Task: estimate the Boltzmann equation in r2SCAN result for FePS [P21/c] (temperature: 300).
Answer: lattice thermal conductivity (κxx + κyy + κzz)/3 at 300 K in r2SCAN 32.3 W/(m K), smallest eigenvalue of the κL tensor at 300 K (r2SCAN-BTE) 29.46 W/(m K), ratio of maximum to minimum directional lattice thermal conductivity at 300 K from the Boltzmann transport equation with the r2SCAN functional 1.24, r2SCAN BTE mode-averaged phonon linewidth normalized by frequency at 300 K 0.2 % and fraction of the phonon thermal conductivity carried by interband tunneling at 300 K (r2SCAN BTE) 1 %

Q: What does r2SCAN give for TiTaS4 [P2/m]?
A: The CIELAB a* − b* is -21.

Q: What does r2SCAN+D4 give for Bi(TeO3)F [P21/c]?
A: The frequency of the lowest Γ-point optical mode is 37 cm^-1, the highest Γ-point phonon frequency including LO–TO splitting is 767 cm^-1 and the minimum eigenvalue of the static dielectric tensor is 18.97.

Task: estimate the r2SCAN result for PdAgH2 [R-3m] (non-spin-polarized).
Answer: mean atomic volume 10.1 Å³ per atom